DFT results

Formula	Case	Theory	Remark	Result
Pt(111) (clean surface)	reaction MoCl5 → MoCl4* + Cl* at a full inhibitor layer of butanethiol (bound by BuSH → C4H9S* + ½ H2; 5.4 per nm²), less one molecule per cell,, 1.67 nm² cell	rev-vdW-DF2//r2SCAN+rVV10	not checked against measurements; the inhibitors move aside, over an unknown barrier	reaction energy (from the separated reactants to the adsorbed products) -1.37 eV
Ta(110) (clean surface)	reaction Ru(tmm)(CO)3 → C7H5O3Ru* + H* (by C-H scission; Ru(tmm)(CO)3 = tricarbonyl(trimethylenemethane)ruthenium), 1.23 nm² cell	rev-vdW-DF2//r2SCAN+rVV10	not checked against measurements	reaction energy (from the separated reactants to the adsorbed products) -7.60 eV
wurtzite CoO(0001) with 5.7 bridging OH per nm² (a model of native cobalt oxide)	reaction O-H* + Ru(EtCp)2 → O-Ru(EtCp)* + EtCpH (Ru(EtCp)2 = bis(ethylcyclopentadienyl)ruthenium) at a full inhibitor layer of butylphosphonic acid (bound by BuPO3H2 → PC4H10O3* + H*; 2.8 per nm²), 1.40 nm² cell	r2SCAN+rVV10	not checked against measurements; other bonds change too	reaction energy (from the separated reactants to the adsorbed products) 1.83 eV
amorphous HfO2 surface bearing 6.7 OH groups per nm²	reaction HfCl4 → HfCl3* + Cl* at a full inhibitor layer of butyltrihydroxysilane (bound by Si(nBu)(OH)3 + OH* → SiC4H11O3* + H2O; 4.2 per nm²), 1.19 nm² cell	ωB97M-V//r2SCAN+rVV10	not checked against measurements; one patch of a glass that a learned potential made; the reference layer relaxed to a lower form	reaction energy (from the separated reactants to the adsorbed products) -0.44 eV
clean (100) surface of TiC	reaction Ru(tmm)(CO)3 → C7H5O3Ru* + H* (by C-H scission; Ru(tmm)(CO)3 = tricarbonyl(trimethylenemethane)ruthenium), 1.21 nm² cell	optB88-vdW//r2SCAN+rVV10	not checked against measurements	reaction energy (from the separated reactants to the adsorbed products, with the surface annealed) -0.11 eV
bare W(110)	reaction Al(iBu)3 → Al(iBu)2* + iBu* (Al(iBu)3 = triisobutylaluminium) at a full inhibitor layer of aniline (bound by aniline → C6H6N* + ½ H2; 2.7 per nm²), less one molecule per cell,, 1.48 nm² cell	optB88-vdW//r2SCAN+rVV10	not checked against measurements	reaction energy (from the separated reactants to the adsorbed products) -1.61 eV
amorphous Al2O3 with 7.2 OH per nm²	reaction O-H* + MoO2(acac)2 → O-MoO2(acac)* + Hacac (MoO2(acac)2 = bis(acetylacetonato)dioxomolybdenum) at a full inhibitor layer of acetylacetone (enol) (bound by Hacac + OH* → C5H7O2* + H2O; 3.6 per nm²), less one molecule per cell,, 1.11 nm² cell	optB88-vdW//r2SCAN+rVV10	not checked against measurements; one patch of a glass that a learned potential made; the inhibitors move aside, over an unknown barrier; the slab has a lower form	reaction energy (from the separated reactants to the adsorbed products) -0.67 eV; reaction energy (from the separated reactants to the separated products) -0.10 eV
bare Cu(111)	reaction RuO4 → RuO3* + O* at a full inhibitor layer of octylphosphonic acid (bound by OctPO3H2 → PC8H18O3* + ½ H2; 5.4 per nm²), 1.48 nm² cell	rev-vdW-DF2//r2SCAN+rVV10	not checked against measurements; the inhibitors move aside, over an unknown barrier	reaction energy (from the separated reactants to the adsorbed products) 1.17 eV
Si0.5Ge0.5(100)-(2×1), with one H on each dimer atom	reaction Si-H* + MoF6 → Si-MoF5* + HF, 1.22 nm² cell	rev-vdW-DF2//r2SCAN+rVV10	not checked against measurements; one random arrangement of the alloy	reaction energy (from the separated reactants to the separated products) 0.40 eV
bare Ru(0001)	reaction Ru(acac)3 → C15H20O6Ru* + H* (by C-H scission; Ru(acac)3 = tris(acetylacetonato)ruthenium) at a full inhibitor layer of aniline (bound by aniline → C6H6N* + ½ H2; 1.9 per nm²), 1.57 nm² cell	rev-vdW-DF2//r2SCAN+rVV10	not checked against measurements	reaction energy (from the separated reactants to the adsorbed products) -1.24 eV
amorphous Si3N4 with 4.3 F and 4.3 NH per nm²	reaction N-H* + Ru(dmbd)(CO)3 → N-Ru(CO)3(dmbd·H)* (Ru(dmbd)(CO)3 = tricarbonyl(2,3-dimethylbutadiene)ruthenium), 1.16 nm² cell	HSE06-D3(BJ)//r2SCAN+rVV10	not checked against measurements; its edge-sharing tetrahedra may be unusually reactive; one patch of a glass that a learned potential made; the slab has a lower form	reaction energy (from the separated reactants to the adsorbed products) -0.18 eV
amorphous SiO2 surface bearing 4.1 OH groups per nm²	reaction [C6H5O3P]H* + Ru(EtCp)2 → [C6H5O3P]Ru(EtCp)* + EtCpH (Ru(EtCp)2 = bis(ethylcyclopentadienyl)ruthenium) at a full inhibitor layer of phenylphosphonic acid (bound by PhPO3H2 + OH* → PC6H6O3* + H2O; 3.4 per nm²), 1.45 nm² cell	optB88-vdW//r2SCAN+rVV10	not checked against measurements; one patch of a glass that a learned potential made; the slab has a lower form	reaction energy (from the separated reactants to the adsorbed products) 0.07 eV; reaction energy (from the separated reactants to the separated products) 1.04 eV
amorphous MoO3 with 4.1 OH per nm² (a model of molybdenum's native oxide)	reaction [C2H5O]* + MoO2Cl2 → Cl* + [C2H5O]MoO2Cl at a full inhibitor layer of ethanol (bound by EtOH + OH* → C2H5O* + H2O; 3.4 per nm²), less one molecule per cell,, 1.46 nm² cell	HSE06-D3(BJ)//r2SCAN+rVV10	not checked against measurements; in the adsorbed product the ligand only bridges to the surface; one patch of a glass that a learned potential made	reaction energy (from the separated reactants to the adsorbed products) -0.70 eV
a-WO3 surface (4.1 OH nm⁻²) representing the native oxide of tungsten	reaction [C2H3O2]* + MoCl5 → Cl* + [C2H3O2]MoCl4 at a full inhibitor layer of acetic acid (bound by AcOH + OH* → C2H3O2* + H2O; 3.4 per nm²), less one molecule per cell,, 1.46 nm² cell	r2SCAN+rVV10	not checked against measurements; one patch of a glass that a learned potential made	reaction energy (from the separated reactants to the adsorbed products) -0.77 eV; reaction energy (from the separated reactants to the separated products) -0.09 eV
TiN(111) with θ(O) = 1 at the next N sites and θ(H) = 1/3 on top of the O	reaction Ru(cymene)(chd) → Ru(cymene)* + chd (with further changes of bonds; Ru(cymene)(chd) = (1,3-cyclohexadiene)(p-cymene)ruthenium), 0.93 nm² cell	optB88-vdW//r2SCAN+rVV10	not checked against measurements; other bonds change too	reaction energy (from the separated reactants to the adsorbed products) -0.30 eV; reaction energy (from the separated reactants to the separated products) 0.49 eV; desorption energy of the gaseous product 0.78 eV
bare Ir(111)	reaction Ru(EtCp)2 → Ru(EtCp)* + EtCp* (Ru(EtCp)2 = bis(ethylcyclopentadienyl)ruthenium) at a full inhibitor layer of (dimethylamino)trimethylsilane (bound by SiMe3(NMe2) → SiC5H14N* + ½ H2; 1.9 per nm²), 1.59 nm² cell	optB88-vdW//r2SCAN+rVV10	not checked against measurements; the inhibitors move aside, over an unknown barrier	reaction energy (from the separated reactants to the adsorbed products) 1.59 eV
bare cubic TaN(100), distorted	reaction aniline → C6H6N* + H* (by C-H scission, on the surface's metal atoms), 1.54 nm² cell	r2SCAN+rVV10	not checked against measurements; a structure isn't fully relaxed; the ideal slab's distortion is peculiar to this cell	reaction energy (from the separated reactants to the adsorbed products, with the surface annealed) -2.50 eV
NH2/H-terminated Si(100)-(2×1) (one of each per dimer, all NH2 on the same side of the dimer row)	reaction N-H* + Hf(MeCp)2Me(OMe) → N-Hf(MeCp)2(OMe)* + CH4 (Hf(MeCp)2Me(OMe) = methoxo(methyl)bis(methylcyclopentadienyl)hafnium), 1.18 nm² cell	optB88-vdW//r2SCAN+rVV10	not checked against measurements	reaction energy (from the separated reactants to the adsorbed products) -1.86 eV; reaction energy (from the separated reactants to the separated products) -1.72 eV; desorption energy of the gaseous product 0.15 eV
hydroxylated monoclinic ZrO2(-111), with 4.5 bridging OH per nm², carrying the product of O-H* + MoO2Br2 → O-MoO2Br* + HBr	reaction MoO2Br* + H2 → (MoO2Br·H2)* (with its H-H bond parted), 1.33 nm² cell	HSE06-D3(BJ)//r2SCAN+rVV10	not checked against measurements; a structure isn't fully relaxed	reaction energy (from the separated reactants to the adsorbed products) -0.55 eV
Mo(110) (clean surface)	reaction MoO2Cl2 → MoOCl2* + O* at a full inhibitor layer of CF3C2H4SH (bound by CF3C2H4SH → C3H4SF3* + ½ H2; 5.9 per nm²), less one molecule per cell,, 1.54 nm² cell	optB88-vdW//r2SCAN+rVV10	not checked against measurements; other bonds change too; the inhibitors move aside, over an unknown barrier; the reference layer relaxed to a lower form	reaction energy (from the separated reactants to the adsorbed products) -3.10 eV